formula; space group; measured; functional; computed least direct gap [eV]; computed band gap with spin-orbit coupling [eV]; density [g/cm³]; energy above competing phases [meV/atom]
MgGa2O4; R-3; MgGa2O4 (spinel, Fd-3m): density 5.317 g/cm³ (single crystal, X-ray density); HSE06; 4.63; 4.63; 4.09; 23